Calculated properties

Ta2N (P-31m), Rh migration by the interstitial mechanism | optB86b-vdW on r2SCAN geometries (remark: not checked against measurements; a lower, disordered structure isn't counted) | migration barrier within the (001) plane 1.26 eV | activation energy for migration in three dimensions 2.40 eV | dissolution energy of Rh at the rate-limiting saddle point (reference: bulk rhodium) 6.65 eV
amorphous In-Ga-Zn oxide (In:Ga:Zn = 1:3:6), Zn atom (bonded to 4 O; 2.88 Å from the defect) at interstitial H (charge -1; as H on metal; nearest metals Zn at 1.7 Å, Ga at 1.9 Å, Zn at 2.1 Å, Ga at 2.4 Å and Zn at 2.9 Å) | LAK on r2SCAN geometries (remark: such values missed their lab check; a learned potential made the glass; usually not the lowest form at this charge) | nuclear quadrupole coupling constant C_Q of ⁶⁷Zn -16.1 MHz
polar orthorhombic (Pca21) ZrO2 with Sn on 6.25% of the cation sites, ε = +2% (biaxial), (001) film, Zr30Sn2O64 SQS supercell, uniform P reversal, oxygen moving across the cation planes via a Pbcm structure | HSE06 on r2SCAN+rVV10 geometries (remark: not checked against measurements) | ferroelectric switching barrier 192.9 meV per formula unit
clean wz-ZnO(10-10) surface, surface Zn atom (bonded to H and 2 O; 0.3 Å above the adsorbate-free surface's top heavy atom) beside reacted SiH4 (split into SiH3 (on O) and H (on Zn)), coverage 0.75 × 10¹⁴ cm⁻² | HSE06 ΔSCF on r2SCAN+rVV10 geometries (remark: its lab check passed, but had no case like this; its calibration, in a metal, may not carry over; other products may be lower) | Zn 2p3/2 BE (vs. E_vac of the adsorbate-free surface, one-point calibration to experiment) 1026.65 eV
the reaction H2O2* → 2 OH* on Rh(111) precovered with 9.9 CO per nm², 1.01 nm² cell | harmonic transition-state theory on optB88-vdW//rev-vdW-DF2 (remark: the same calculation in rev-vdW-DF2 missed its lab check on clean surfaces' barriers) | log10 k_fwd (s⁻¹) at 200 °C 10.9 | log10 k_fwd (s⁻¹) at 300 °C 11.2 | log10 k_fwd (s⁻¹) at 400 °C 11.3 | log10 of the reverse rate coefficient in s⁻¹ per surface site at 300 °C, for unit coverages of the reacting species -8.5
aqueous [Ga(C6H6NO6)(H2O)2], octahedral, singlet, ligand bound by 1 amine N and 3 carboxyl O; ligand, in any protonation state: nitrilotriacetate | B3LYP-D4/C-PCM with no outer waters | largest harmonic wavenumber 3808 cm⁻¹
SiH2CH3–H bond-breaking step SiH3CH3* → SiH2CH3* + H* on Si-terminated t-MoSi2(112) with 1.8 C6H6 nm⁻² preadsorbed, cell cross-section 1.65 nm^2 | optB88-vdW//rev-vdW-DF2 (remark: the same calculation in rev-vdW-DF2 missed its lab check on clean surfaces' barriers) | activation energy from the adsorbed reactant 0.64 eV
near-interface Si vacancy with 2 added H in an amorphous SiO2/amorphous InGaZnO4 stack, at a depth of 1.8 Å in amorphous SiO2 from interface 1 | r²SCAN (remark: one site in one model; includes a wider rearrangement of the stack; not checked against measurements) | DFT reaction energy of passivation against H2 molecules, E_F at mid-gap in amorphous InGaZnO4 (negative values exothermic) -4.36 eV
cubic gallium antimonide (GaSb) (F-43m), Cu interstitial at the Ga-core 90° Shockley partial dislocation, Burgers vector 1/6⟨112⟩, line along ⟨110⟩, glide plane (111), core structure: glide set, with the double-period reconstruction, one defect per 17.3 Å of line | HSE06 on r2SCAN geometries (remark: not checked against measurements; an electronic state is unsure) | lowest-formation-energy charge state in the dislocation core, E_F at midgap 1 e | most stable charge state in the bulk with the Fermi level at mid-gap 1 e | (+1/-1) transition level above the bulk valence band maximum for the defect in bulk material 0.69 eV
protolytic elimination of H2 from GeH2(NH2)2 + NH3 to form GeH(NH2)3 in the gas phase | CCSD(T)//ωB97X-D3(BJ) (remark: the same calculation in ωB97M-V missed its lab check on activation energies; its basis overbinds saddles with such heavy atoms, so the barrier is probably too low) | 298 K activation enthalpy for the singlet channel measured from the separated-reactant asymptote 164.4 kJ mol⁻¹
diamond-cubic Ge (Fd-3m), As on Ge's site next to a vacancy of Ge, at the measured lattice, charge 0, spin 1/2, about Cs symmetry, nucleus: Ge with 3 Ge at 2.47 to 2.55 Å, 3.52 Å from the atom with the most spin, mean of 2 alike | DD-PBE0 on HSE06 geometries (remark: probably depends on the cell's size; sensitive to the k-mesh; the isotropic part lacks core polarization) | ⁷³Ge isotropic HF parameter a -28.4 MHz | anisotropic ⁷³Ge hyperfine coupling constant b (A∥ = a + 2b) -1.74 MHz
trigonal silica (SiO2) (P3121), mode I cleavage on (01-11), α-quartz-type | r²SCAN (remark: this method missed its lab check; the slab may have begun to change phase, so it may depend on the thickness; the clean faces are a reconstruction, which may need heat to form; may depend on the slab's thickness; the indices depend on the axes' setting, which may be turned 180° about c from the usual one; leaves out plastic flow and lattice trapping) | ideally brittle (Griffith) mode I toughness, minimised over crack front orientation 0.47 MPa m^0.5 | mode I critical stress intensity factor from the Griffith criterion, maximized over crack-front directions 0.495 MPa m^0.5
free-standing wurtzite (P6_3mc) GaN(0001) slab with 7 cation layers, 2×2 supercell, 3 OH⁻ adsorbed on the positive surface and as many H⁺ on the negative surface per 35 Å² cell | r2SCAN+rVV10 (remark: not checked against measurements; sensitive to the arrangement of H; the k-mesh can miss a band edge) | E_vac − E_CBM(bulk) at the positive polar face 2.90 eV | E_ea relative to the bulk conduction-band edge (negatively polarised face) 1.94 eV
gaseous CoCp(C4H6), name: (butadiene)(cyclopentadienyl)cobalt | B2GP-PLYP-D3(BJ)//ωB97X-D3(BJ) (remark: not checked against measurements; the double hybrid and the other functionals disagree; spin-contaminated) | vertical IP 8.09 eV | adiabatic ionization energy (AIE) 7.70 eV
zinc-blende GaAs (F-43m), interstitial W, charge +2, spin 1, about C3v symmetry, nucleus: Ga with 4 As at 2.44 to 2.48 Å, 4.72 Å from the atom with the most spin, mean of 6 alike | PBEsol on HSE06 geometries (remark: the isotropic part lacks core polarization) | gallium-69 contact hyperfine constant 10.6 MHz | dipolar hyperfine coupling T(⁶⁹Ga) (A∥ = A_iso + 2T) 0.82 MHz
unfunctionalized (0001) face of hexagonal La2O3, Si atom (in SiH3; bonded to 3 H, and to 2 La of the surface) of reacted Si2H6 (split into SiH3 (on O) and SiH3 (on La)), coverage 0.83 × 10¹⁴ cm⁻² | PBEsol ΔSCF on r2SCAN+rVV10 geometries (remark: not checked against measurements; other products may be lower; a little less sure, as it converged slowly) | Si 2p3/2 core-level shift with respect to Si bound to 3 H and another Si in gaseous Si2H6 -2.79 eV
rhombohedral indium gallium zinc oxide (ZnInGaO4) (R3m), rhenium incorporated on the indium sublattice (ReIn), ordered configuration, +1 charge state, 3 unpaired spins | r²SCAN | on-site force constant of Re along the softest direction 23.4 eV/Å² | on-site force constant of Re along the intermediate principal axis 34.5 eV/Å² | on-site IFC of Re (stiffest axis) 34.5 eV/Å²
migration of C interstitials along the (113) twin boundary in TiSi2 with the C54 structure, with a the shortest axis and c the longest | RPBE (remark: not checked against measurements) | E_seg relative to the same defect in bulk TiSi2 (negative = bound) -1.78 eV
gaseous SiH3(SMe), name: (methanethiolato)silane | binary-encounter-Bethe (BEB) theory on G0W0 levels//ωB97X-D3(BJ) (remark: not checked against measurements) | k_ion (Maxwellian electrons, k_BT = 2 eV) 3.6e-16 m³/s | k_ion (Maxwellian electrons, k_BT = 3 eV) 2.9e-15 m³/s | k_ion (Maxwellian electrons, k_BT = 5 eV) 1.8e-14 m³/s | k_ion (Maxwellian electrons, k_BT = 10 eV) 9e-14 m³/s
Be-doped antipolar orthorhombic Pbca Hf0.5Zr0.5O2 with 3.12% Be on the cation sites and 1.56% charge-compensating O vacancies on the O sites, epitaxially strained to the (001) plane of the polar phase at -2% biaxial strain, in its own lowest-energy orientation, single Zr16Hf15BeO63 SQS | LDA (remark: not checked against measurements) | shortest lattice parameter of the pseudocubic cell 4.895 Å | intermediate pseudo-cubic cell parameter 5.087 Å | pseudocubic long-axis length 5.205 Å
aqueous cleavage of the Si-Ge bond of Si(OH)2-Ge on an edge of a ten-atom cage cut from silicon and capped with H, as on a (100) face, with Si elsewhere (a cluster model of SiGe) by OH⁻, 1 M etchant, 3 more waters treated explicitly, associative channel | ωB97M-V/C-PCM//B3LYP-D4 (remark: this method missed its lab check; in ωB97M-V/SMD it lies below a neighboring minimum, so is no barrier from that side) | Gibbs energy of the Si–Ge cleavage transition state (TS2) at 25 °C measured from the reactants at infinite separation -19.1 kJ mol⁻¹
m-hafnia, zirconium–barium defect pair (ZrHf–BaHf), charge -1, spin 1/2, about C1 symmetry, nucleus: O with 3 Hf at 2.05 to 2.12 Å, 2.66 Å from the atom with the most spin | HSE (remark: this charge is never the stable one) | principal component of A(¹⁷O) with the smallest absolute value -1.92 MHz | principal component of A(¹⁷O) with the second-largest magnitude -2.05 MHz | ¹⁷O principal hyperfine coupling constant (largest in magnitude) -14.0 MHz | core spin-polarisation contribution to A_iso(¹⁷O) 3.15 MHz
monoclinic zirconium dioxide (P21/c), nickel incorporated on the zirconium sublattice (NiZr), charge -1, spin 1/2, about C1 symmetry, nucleus: Zr with 7 O at 2.05 to 2.30 Å, 3.8 Å from the atom with the most spin | HSE | Voronoi atomic spin population ρ -0.001 electrons | s-orbital spin population in the atom's PAW sphere -0.001 electrons | atomic p spin population ρ_p (PAW sphere) -0.001 electrons
AlI3* → AlI2* + I* on Al/Ir-terminated IrAl(110) with 2.9 preadsorbed CH2CHCH2 per nm², cell cross-section 1.02 nm^2 | RPBE//rev-vdW-DF2 (remark: the saddle has no imaginary mode on a rigid slab) | activation energy from the adsorbed reactant 0.41 eV | transition-state energy referenced to the vapor-phase reactant -0.21 eV | TS energy shift, covered minus clean surface, gas-referenced 1.69 eV
cubic Y2O3 (Ia-3), Hf on Y's site next to Si on Y's site, charge -2, on the Y site with 6 O at 2.25 to 2.33 Å and the Y site with 6 O at 2.28 Å, atom: O with 1 Hf at 1.95 Å and 2 Y at 2.19 to 2.34 Å, 2.0 Å from the defect | r²SCAN | net Bader charge on O in the ground state -1.36 e | Bader charge difference Δq of O (defective minus pristine crystal) 0.11 e
zinc selenide (ZnSe), lead incorporated on the zinc sublattice (PbZn) | G0W0@r2SCAN + r2SCAN relaxation energies (remark: spin-orbit coupling matters here, and is left out; the host's gap may be too narrow; not converged with the cell's size; not checked against measurements) | transition level ε(+2/+1) measured from the VBM 0.55 eV | transition level ε(+1/0) measured from the VBM 1.12 eV
Cu(111) (clean surface), surface Cu atom (bonded to H and 9 Cu, and to Ge of the adsorbate; 0.1 Å above the adsorbate-free surface's top heavy atom; one of 2 alike) beside the adsorbed product of the step GeH4 → GeH3* + H*, coverage 1.14 × 10¹⁴ cm⁻² | r2SCAN on r2SCAN+rVV10 geometries (remark: the product may have lower forms) | net Bader charge of the copper atom in the ground state 0.10 e | Cu Bader charge (core-hole state, incl. hole charge) 0.61 e | range (max − min) of Cu 2p3/2 shifts over like atoms in the initial-state approximation 0.23 eV
reaction Ru(acac)3* → Ru(CH3C(O)CHC(CH2)O)(acac)2* + H* on Ru(0001) precovered with 15.7 Si per nm², 1.59 nm² cell, acac: acetylacetonate | optB88-vdW//rev-vdW-DF2 (remark: the same calculation in rev-vdW-DF2 missed its lab check on clean surfaces' barriers; the search may have missed a lower arrangement of the layer; it binds differently on the clean surface; the clean surface's cell may differ in width) | TS energy shift, covered minus clean surface, gas-referenced 2.25 eV
amorphous oxide with a metal composition of In:Ga:Zn = 2:3:1, O atom (of a hydroxyl; neighbours Ga at 1.95 Å (which has 5 O), In at 2.18 Å (6 O), In at 2.51 Å (5 O); H at 0.982 Å; 0.98 Å from the defect) at interstitial H (charge -1; as a hydroxyl; nearest metals Ga at 2.5 Å, In at 2.6 Å, In at 2.7 Å, In at 3.0 Å and In at 3.2 Å) | r2SCAN ΔSCF (remark: a learned potential made the glass; it may ionize in a larger cell; metals trap two of the electrons, and in HSE06 such forms are almost never as stable as charge +1; without the cell's charged background, about 0.2 eV higher per unit of positive charge) | O 1s binding energy relative to the average for oxygen in the defect-free film 1.42 eV
clean ZrN(100), ordered monolayer of the phosphonic acid C4H11O3P (R-PO(OH)2 → RPO3H* + ½ H2, R = butyl), 4.77 molecules/nm², 1 per cell | r2SCAN+rVV10 on rev-vdW-DF2 geometries (remark: not checked against measurements) | grafting energy per molecule from the vapour onto the ungrafted surface (favourable when negative) -4.46 eV | WF of the uncoated surface 2.28 eV
additional gallium atom in the amorphous W2C matrix, largest interstitial voids as initial sites, relaxed, arithmetic mean over sites | PBEsol on r2SCAN geometries (remark: the same calculation in r2SCAN missed its lab check; a learned potential made the glass; other atoms move most in some hops; single hops understate the barrier to diffusion) | migration barrier of the lowest-energy single hop, relative to its starting site 2.38 eV
beta-gallium(III) oxide, interstitial carbon atom (C_i), chemical potentials referenced to the elemental phases | HSE (remark: a lower state may be missing; not checked against measurements) | defect formation energy at the valence band maximum (q = -1) 9.09 eV